Simulation summary

Ge/Si(110) heterojunction with S on an interfacial Ge or Si site, 1.59 × 10¹⁴ atoms per square centimeter by r²SCAN => energy relative to the main interface site (in place of Ge, in the second atomic layer of Ge) 0.07 eV, energy relative to the main interface site (in place of Ge, in the interior of Ge) 0.01 eV
P substituting for Ge or Si at the CoSi₂(001)/Si₀.₅Ge₀.₅(001) interface, 1.62 × 10¹⁴ atoms per square centimeter by r²SCAN (remark: the contact is strongly strained; an idealized interface; this method failed its lab check) => energy relative to the main interface site (in place of Si, in the interior of Si0.5Ge0.5) 1.19 eV, energy relative to the main interface site (in place of Ge, in the interior of Si0.5Ge0.5) 1.10 eV, energy relative to the main interface site (in place of Ge, in the seventh atomic layer of Si0.5Ge0.5) 1.05 eV, energy relative to the main interface site (in place of Si, in the third atomic layer of Si0.5Ge0.5) 0.82 eV, energy relative to the main interface site (in place of Si, in the first atomic layer of Si0.5Ge0.5) 0.33 eV, energy relative to the main interface site (in place of Ge, in the first atomic layer of Si0.5Ge0.5) 0.26 eV
Bi_Ge at the GaAs/Ge(001) heterointerface, 1.55 × 10¹⁴ atoms per square centimeter by r²SCAN => energy relative to the main interface site (in place of Ge, in the interior of Ge) 0.12 eV, energy relative to the main interface site (in place of Ge, in the seventh atomic layer of Ge) 0.11 eV, energy relative to the main interface site (in place of Ge, in the third atomic layer of Ge) 0.07 eV, energy relative to the main interface site (in place of Ge, in the second atomic layer of Ge) 0.09 eV, energy relative to the main interface site (in place of Ge, in the first atomic layer of Ge) 0.00 eV
F as an interstitial at the interface of SiO2 on Si(110), graded model, 1.59×10¹⁴ per cm² by HSE06 (remark: another sort of site lies lower; a nearly equal site gives another shift; energies inside the insulator are largely the cost of charging the slab; an idealized interface; this method failed its lab check) => energy relative to the main interface site (as an interstitial, in the interior of Si) 1.69 eV, energy relative to the main interface site (in place of O, in the interface) -0.49 eV, energy relative to the main interface site (as an interstitial, in the interface) 0.00 eV